{"formula": "fergusonite YNbO4", "sg": "C2/c", "xc": "r2SCAN meta-GGA", "one-dimensional r.m.s. amplitude of vibration of yttrium atoms at 298 K [Å]": 0.066, "one-dimensional r.m.s. amplitude of vibration of niobium atoms at 298 K [Å]": 0.063, "one-dimensional r.m.s. amplitude of vibration of oxygen atoms at 298 K [Å]": 0.082}
{"formula": "Rb3PdH5", "sg": "P4/mbm, no. 127", "xc": "r2SCAN meta-GGA", "one-dimensional r.m.s. amplitude of vibration of rubidium atoms at 298 K [Å]": 0.191, "one-dimensional r.m.s. amplitude of vibration of palladium atoms at 298 K [Å]": 0.145, "one-dimensional r.m.s. amplitude of vibration of hydrogen atoms at 298 K [Å]": 0.239}
{"formula": "LaCuO3", "sg": "Pbcm, no. 57", "xc": "r2SCAN meta-GGA", "one-dimensional r.m.s. amplitude of vibration of lanthanum atoms at 298 K [Å]": 0.068, "one-dimensional r.m.s. amplitude of vibration of copper atoms at 298 K [Å]": 0.068, "one-dimensional r.m.s. amplitude of vibration of oxygen atoms at 298 K [Å]": 0.084}
{"formula": "L12 Mn3Sb", "xc": "r2SCAN meta-GGA", "one-dimensional r.m.s. amplitude of vibration of manganese atoms at 298 K [Å]": 0.100, "one-dimensional r.m.s. amplitude of vibration of antimony atoms at 298 K [Å]": 0.083}
{"formula": "MgInCrO4", "sg": "P4122, no. 91", "xc": "r2SCAN+U", "one-dimensional r.m.s. amplitude of vibration of magnesium atoms at 298 K [Å]": 0.071, "one-dimensional r.m.s. amplitude of vibration of indium atoms at 298 K [Å]": 0.065, "one-dimensional r.m.s. amplitude of vibration of chromium atoms at 298 K [Å]": 0.058, "one-dimensional r.m.s. amplitude of vibration of oxygen atoms at 298 K [Å]": 0.072}
{"formula": "Na5Hf2F13", "sg": "C2/m, no. 12", "xc": "r2SCAN meta-GGA", "one-dimensional r.m.s. amplitude of vibration of sodium atoms at 298 K [Å]": 0.125, "one-dimensional r.m.s. amplitude of vibration of hafnium atoms at 298 K [Å]": 0.085, "one-dimensional r.m.s. amplitude of vibration of fluorine atoms at 298 K [Å]": 0.129}
{"formula": "colquiriite-type LiCaNiF6", "xc": "r2SCAN+U", "one-dimensional r.m.s. amplitude of vibration of lithium atoms at 298 K [Å]": 0.124, "one-dimensional r.m.s. amplitude of vibration of calcium atoms at 298 K [Å]": 0.093, "one-dimensional r.m.s. amplitude of vibration of nickel atoms at 298 K [Å]": 0.084, "one-dimensional r.m.s. amplitude of vibration of fluorine atoms at 298 K [Å]": 0.116}
{"formula": "CrBe2 Laves phase", "xc": "r2SCAN meta-GGA", "one-dimensional r.m.s. amplitude of vibration of chromium atoms at 298 K [Å]": 0.056, "one-dimensional r.m.s. amplitude of vibration of beryllium atoms at 298 K [Å]": 0.070}
{"formula": "YCrOTe2", "sg": "C2/m, no. 12", "xc": "r2SCAN meta-GGA", "one-dimensional r.m.s. amplitude of vibration of yttrium atoms at 298 K [Å]": 0.091, "one-dimensional r.m.s. amplitude of vibration of chromium atoms at 298 K [Å]": 0.089, "one-dimensional r.m.s. amplitude of vibration of oxygen atoms at 298 K [Å]": 0.087, "one-dimensional r.m.s. amplitude of vibration of tellurium atoms at 298 K [Å]": 0.091}
{"formula": "Ba3Mn2ZrO9", "sg": "P63/mmc, no. 194", "xc": "r2SCAN+U", "one-dimensional r.m.s. amplitude of vibration of barium atoms at 298 K [Å]": 0.077, "one-dimensional r.m.s. amplitude of vibration of manganese atoms at 298 K [Å]": 0.054, "one-dimensional r.m.s. amplitude of vibration of zirconium atoms at 298 K [Å]": 0.055, "one-dimensional r.m.s. amplitude of vibration of oxygen atoms at 298 K [Å]": 0.078}
{"formula": "Ca2ZnBiSb", "sg": "Cmc21, no. 36", "xc": "r2SCAN+rVV10", "one-dimensional r.m.s. amplitude of vibration of calcium atoms at 298 K [Å]": 0.127, "one-dimensional r.m.s. amplitude of vibration of zinc atoms at 298 K [Å]": 0.121, "one-dimensional r.m.s. amplitude of vibration of bismuth atoms at 298 K [Å]": 0.115, "one-dimensional r.m.s. amplitude of vibration of antimony atoms at 298 K [Å]": 0.096}
{"formula": "Li5CrBr8", "sg": "Cmmm, no. 65", "xc": "r2SCAN+U", "one-dimensional r.m.s. amplitude of vibration of lithium atoms at 298 K [Å]": 0.184, "one-dimensional r.m.s. amplitude of vibration of chromium atoms at 298 K [Å]": 0.111, "one-dimensional r.m.s. amplitude of vibration of bromine atoms at 298 K [Å]": 0.132}
{"formula": "larnite (dicalcium silicate)", "xc": "r2SCAN meta-GGA", "one-dimensional r.m.s. amplitude of vibration of calcium atoms at 298 K [Å]": 0.083, "one-dimensional r.m.s. amplitude of vibration of silicon atoms at 298 K [Å]": 0.065, "one-dimensional r.m.s. amplitude of vibration of oxygen atoms at 298 K [Å]": 0.091}
{"formula": "BaNbF7", "sg": "P21/m, no. 11", "xc": "r2SCAN meta-GGA", "one-dimensional r.m.s. amplitude of vibration of barium atoms at 298 K [Å]": 0.101, "one-dimensional r.m.s. amplitude of vibration of niobium atoms at 298 K [Å]": 0.092, "one-dimensional r.m.s. amplitude of vibration of fluorine atoms at 298 K [Å]": 0.148}
{"formula": "Si3As4", "sg": "P-43m, no. 215", "xc": "r2SCAN meta-GGA", "one-dimensional r.m.s. amplitude of vibration of silicon atoms at 298 K [Å]": 0.087, "one-dimensional r.m.s. amplitude of vibration of arsenic atoms at 298 K [Å]": 0.089}
{"formula": "NbO2 (niobium dioxide)", "sg": "P21/c, no. 14", "xc": "r2SCAN meta-GGA", "one-dimensional r.m.s. amplitude of vibration of niobium atoms at 298 K [Å]": 0.057, "one-dimensional r.m.s. amplitude of vibration of oxygen atoms at 298 K [Å]": 0.078}
{"formula": "ScSi4B18C", "sg": "C2/m, no. 12", "xc": "r2SCAN meta-GGA", "one-dimensional r.m.s. amplitude of vibration of scandium atoms at 298 K [Å]": 0.102, "one-dimensional r.m.s. amplitude of vibration of silicon atoms at 298 K [Å]": 0.060, "one-dimensional r.m.s. amplitude of vibration of boron atoms at 298 K [Å]": 0.059, "one-dimensional r.m.s. amplitude of vibration of carbon atoms at 298 K [Å]": 0.053}
{"formula": "rocksalt cadmium oxide", "xc": "r2SCAN meta-GGA", "one-dimensional r.m.s. amplitude of vibration of cadmium atoms at 298 K [Å]": 0.077, "one-dimensional r.m.s. amplitude of vibration of oxygen atoms at 298 K [Å]": 0.088}
{"formula": "BiZn2O2(PO4)", "sg": "Pnma, no. 62", "xc": "r2SCAN meta-GGA", "one-dimensional r.m.s. amplitude of vibration of bismuth atoms at 298 K [Å]": 0.080, "one-dimensional r.m.s. amplitude of vibration of zinc atoms at 298 K [Å]": 0.085, "one-dimensional r.m.s. amplitude of vibration of phosphorus atoms at 298 K [Å]": 0.072, "one-dimensional r.m.s. amplitude of vibration of oxygen atoms at 298 K [Å]": 0.101}
{"formula": "Ca2GeBr6", "sg": "P-31m", "xc": "r2SCAN+rVV10", "one-dimensional r.m.s. amplitude of vibration of calcium atoms at 298 K [Å]": 0.150, "one-dimensional r.m.s. amplitude of vibration of germanium atoms at 298 K [Å]": 0.146, "one-dimensional r.m.s. amplitude of vibration of bromine atoms at 298 K [Å]": 0.152}
{"formula": "CrVAsO6", "sg": "P42nm, no. 102", "xc": "r2SCAN+U", "one-dimensional r.m.s. amplitude of vibration of chromium atoms at 298 K [Å]": 0.050, "one-dimensional r.m.s. amplitude of vibration of vanadium atoms at 298 K [Å]": 0.054, "one-dimensional r.m.s. amplitude of vibration of arsenic atoms at 298 K [Å]": 0.049, "one-dimensional r.m.s. amplitude of vibration of oxygen atoms at 298 K [Å]": 0.064}
{"formula": "K2Mn3S4", "sg": "P2/c", "xc": "r2SCAN meta-GGA", "one-dimensional r.m.s. amplitude of vibration of potassium atoms at 298 K [Å]": 0.169, "one-dimensional r.m.s. amplitude of vibration of manganese atoms at 298 K [Å]": 0.116, "one-dimensional r.m.s. amplitude of vibration of sulfur atoms at 298 K [Å]": 0.119}
{"formula": "ThRu2", "sg": "Fd-3m, no. 227", "xc": "r2SCAN meta-GGA", "one-dimensional r.m.s. amplitude of vibration of thorium atoms at 298 K [Å]": 0.110, "one-dimensional r.m.s. amplitude of vibration of ruthenium atoms at 298 K [Å]": 0.102}
{"formula": "BaY2F8", "sg": "P4/mmm", "xc": "r2SCAN meta-GGA", "one-dimensional r.m.s. amplitude of vibration of barium atoms at 298 K [Å]": 0.096, "one-dimensional r.m.s. amplitude of vibration of yttrium atoms at 298 K [Å]": 0.080, "one-dimensional r.m.s. amplitude of vibration of fluorine atoms at 298 K [Å]": 0.106}